According to HSE06, PbGeC₂ (space group P3m1, no. 156) (in the PbSiC₂ lattice) has a calculated E_g^dir of 1.245 eV.